PbSnO2 (P4mm), +1% uniaxial strain along [001] / HSE06@PBE / theoretical bandgap: 1.1 eV
ordered Ba0.5Sr0.5HfO3 (I-42m, tetragonal), (110) plane strained biaxially by -1% / PET-OMAD-S (machine-learned potential) / total energy per atom referenced to zero strain: 3.287 meV/atom / average of the two in-plane principal stresses (tension taken as positive): -3.854 GPa
CoPtFeMn (Pmmm, orthorhombic) / DFT (PBEsol) / highest spin magnetic moment among all atomic sites: 2.710 μ_B
BiLiO2 (I4_1/amd, tetragonal), at the lattice parameters of LiLuO2 / DFT (PBEsol) / ⟨dNN⟩: 2.167 Å / mean distance d_avg of the 6 nearest atoms from the Bi site: 2.345 Å
ordered Mg0.5Hg0.5Se0.25Te0.75 (Cm, monoclinic) / PET-OMAD-S (machine-learned potential) (remark: without LO-TO splitting) / top zone-centre optical mode: 269 1/cm
Co7Ir (P-6m2, hexagonal) / PET-OMat-S (machine-learned potential) / single-crystal elastic constant C44: 84.73 GPa / Poisson's ratio (Hill): 0.266 / longitudinal wave speed cL in a polycrystal: 5.407 km/s / isotropic aggregate VS: 3.053 km/s / Debye temperature derived from elastic moduli: 447.8 K
AlScCu2O4 (P2/m, monoclinic) / DFT (PBE) (remark: without LO-TO splitting) / top zone-centre optical mode: 693 1/cm
Ga5InN6 (P31m, trigonal), (10-10) biaxial strain, ε∥ = +2%, ε⊥ = 0 / HSE06@PBE / theoretical bandgap: 2.2 eV